First-principles data

Within PBE0-D3(BJ)//ωB97X-D3(BJ), the gas-phase ion-pair formation e⁻ + MgEtCl → MgEt⁺ + Cl⁻ + e⁻ (remark: not checked against measurements) is found to have a thermochemical onset at 0 K of 7.71 eV.

the gas-phase DEA reaction ZrClI + e⁻ → ZrCl⁻ + I was studied in B2GP-PLYP-D3(BJ)//ωB97X-D3(BJ) (remark: not checked against measurements; spin-contaminated), where its thermochemical onset at 0 K equals 3.01 eV.

the gas-phase dissociative electron attachment e⁻ + IrCl(PF3)2 → Ir(PF3)2 + Cl⁻ was studied in B2GP-PLYP-D3(BJ)//ωB97X-D3(BJ) (remark: not checked against measurements), where its thermochemical onset at 0 K equals 0.98 eV.

Within CCSD(T)//ωB97X-D3(BJ), the electron-induced dipolar dissociation of gaseous AsF₂Cl into F⁻ and AsFCl⁺ (remark: not checked against measurements) is found to have a thermochemical onset at 0 K of 10.23 eV.

Within r2SCAN-D4//ωB97X-D3(BJ), the gas-phase dissociative electron attachment e⁻ + Zr(NEt2) → Zr + NEt2⁻ (remark: not checked against measurements; a ground state's spin is unsure; an atom's spin-orbit lowering may be too small) is found to have a thermochemical onset at 0 K of 2.76 eV.

dissociative electron attachment to gas-phase BiOCl yielding O⁻ and BiCl was studied in PBE0-D3(BJ)//ωB97X-D3(BJ) (remark: not checked against measurements), where its thermochemical onset at 0 K equals 1.88 eV.

the gas-phase dissociative electron attachment e⁻ + InMe2 → InMe + CH3⁻ was studied in ωB97M-V//ωB97X-D3(BJ) (remark: not checked against measurements), where its thermochemical onset at 0 K equals 1.06 eV.

dissociative electron attachment to gas-phase TiI₄ yielding I⁻ and TiI₃ was studied in ωB97M-V//ωB97X-D3(BJ) (remark: not checked against measurements; unsure, as CCSD(T) disagrees), where its thermochemical onset at 0 K equals -0.89 eV.

the gas-phase ion-pair formation e⁻ + GeMeI3 → GeI3⁻ + CH3⁺ + e⁻ was studied in ωB97M-V//ωB97X-D3(BJ) (remark: not checked against measurements), where its thermochemical onset at 0 K equals 8.90 eV.

Within r2SCAN-D4//ωB97X-D3(BJ), the gas-phase DEA reaction IrHF + e⁻ → IrH⁻ + F (remark: not checked against measurements; a ground state's spin is unsure) is found to have a thermochemical onset at 0 K of 2.76 eV.

Within r2SCAN-D4//ωB97X-D3(BJ), the gas-phase dissociative ionization e⁻ + Ni(CO)3(OH2) → Ni(CO)3⁺ + H2O + 2 e⁻ (remark: not checked against measurements; the double hybrid and the other functionals disagree) is found to have a thermochemical onset at 0 K of 9.01 eV.

Within ωB97M-V//ωB97X-D3(BJ), the gas-phase dissociative electron attachment e⁻ + CHClI → CHCl⁻ + I (remark: not checked against measurements) is found to have a thermochemical onset at 0 K of 1.07 eV.

Within r2SCAN-D4//ωB97X-D3(BJ), the gas-phase EI fragmentation pathway IrF₃Cl + e⁻ → IrF₃ + Cl⁺ + 2e⁻ (remark: not checked against measurements) is found to have a thermochemical onset at 0 K of 16.38 eV.

electron-attachment-induced fragmentation of gaseous B(CF₃) into CF₃⁻ and a neutral boron atom was studied in B2GP-PLYP-D3(BJ)//ωB97X-D3(BJ) (remark: not checked against measurements), where its thermochemical onset at 0 K equals 1.57 eV.

the gas-phase dissociative ionization e⁻ + GaMeEt → GaEt + CH3⁺ + 2 e⁻ was studied in PBE0-D3(BJ)//ωB97X-D3(BJ) (remark: not checked against measurements), where its thermochemical onset at 0 K equals 11.50 eV.

Within PBE0-D3(BJ)//ωB97X-D3(BJ), the gas-phase EI fragmentation pathway NiF(OH) + e⁻ → Ni(OH) + F⁺ + 2e⁻ (remark: not checked against measurements) is found to have a thermochemical onset at 0 K of 22.49 eV.

Within CCSD(T)//ωB97X-D3(BJ), the process e⁻ + AlCl(OH₂) → AlCl⁻ + H₂O (DEA, gas phase) (remark: not checked against measurements) is found to have a thermochemical onset at 0 K of 0.13 eV.

Within PBE0-D3(BJ)//ωB97X-D3(BJ), the gas-phase dissociative electron attachment e⁻ + BMe2(CH2tBu) → BMe2⁻ + CH2tBu (remark: not checked against measurements) is found to have a thermochemical onset at 0 K of 4.20 eV.

Within r2SCAN-D4//ωB97X-D3(BJ), the electron-induced dipolar dissociation of gaseous TaCl₃Br₂ into Br⁻ and TaCl₃Br⁺ (remark: not checked against measurements) is found to have a thermochemical onset at 0 K of 6.71 eV.

Within PBE0-D3(BJ)//ωB97X-D3(BJ), the gas-phase dissociative electron attachment e⁻ + WO2(OH)(OtBu) → WO(OH)(OtBu)⁻ + O (remark: not checked against measurements) is found to have a thermochemical onset at 0 K of 6.32 eV.

Within PBE0-D3(BJ)//ωB97X-D3(BJ), the gas-phase dissociative electron attachment e⁻ + In(EtCp)Me2 → InMe2⁻ + EtCp (remark: not checked against measurements) is found to have a thermochemical onset at 0 K of 1.31 eV.

Within CCSD(T)//ωB97X-D3(BJ), the gas-phase dissociative electron attachment e⁻ + EtOH → CH2CH2OH + H⁻ (parent molecule: ethanol) (remark: not checked against measurements) is found to have a thermochemical onset at 0 K of 3.60 eV.

the process ZnCl(OCH₂CF₃)(g) + e⁻ → Zn(OCH₂CF₃)⁺(g, rearranged) + Cl(g) + 2e⁻ was studied in r2SCAN-D4//ωB97X-D3(BJ) (remark: not checked against measurements), where its thermochemical onset at 0 K equals 12.82 eV.

Within B2GP-PLYP-D3(BJ)//ωB97X-D3(BJ), the gas-phase ion-pair formation e⁻ + Nb(NtBu)(NEt2)2 → Nb(NtBu)(NEt2)⁻ + NEt2⁺ (rearranged) + e⁻ (remark: not checked against measurements; a ground state's spin is unsure) is found to have a thermochemical onset at 0 K of 8.55 eV.

Within r2SCAN-D4//ωB97X-D3(BJ), the gas-phase ion-pair formation e⁻ + Cu(acac)(OH2) → Cu(acac)⁻ + H2O⁺ + e⁻ (acac: acetylacetonato) (remark: not checked against measurements) is found to have a thermochemical onset at 0 K of 12.63 eV.

electron attachment to an isolated AlH(NiPr₂) molecule with dissociation into neutral AlH and the NiPr₂⁻ anion was studied in ωB97M-V//ωB97X-D3(BJ) (remark: not checked against measurements), where its thermochemical onset at 0 K equals 1.50 eV.

the process e⁻ + C₄H₂ → CHCC⁻ + CH (DEA, gas phase) (parent molecule: butadiyne) was studied in r2SCAN-D4//ωB97X-D3(BJ) (remark: not checked against measurements; a ground state's spin is unsure), where its thermochemical onset at 0 K equals 6.67 eV.

Within r2SCAN-D4//ωB97X-D3(BJ), the gas-phase dissociative ionization e⁻ + MeCHO → CH2CHO + H⁺ + 2 e⁻ (parent molecule: acetaldehyde) is found to have a thermochemical onset at 0 K of 17.42 eV.

the gas-phase dissociative ionization e⁻ + Ni(MeCp)2 → Ni(MeCp) + MeCp⁺ + 2 e⁻ was studied in ωB97M-V//ωB97X-D3(BJ) (remark: not checked against measurements; a ground state's spin is unsure), where its thermochemical onset at 0 K equals 11.42 eV.

Within B2GP-PLYP-D3(BJ)//ωB97X-D3(BJ), the gas-phase dissociative electron attachment e⁻ + GeCl3(acac) → GeCl2(acac) + Cl⁻ (acac: acetylacetonato) (remark: not checked against measurements) is found to have a thermochemical onset at 0 K of -0.07 eV.

the electron-induced dipolar dissociation of gaseous MoF₃Cl into Cl⁻ and MoF₃⁺ was studied in ωB97M-V//ωB97X-D3(BJ) (remark: not checked against measurements), where its thermochemical onset at 0 K equals 9.21 eV.

the gas-phase dissociative ionization e⁻ + InCl2(NHtBu) → InCl2⁺ + NHtBu + 2 e⁻ was studied in r2SCAN-D4//ωB97X-D3(BJ) (remark: not checked against measurements), where its thermochemical onset at 0 K equals 10.71 eV.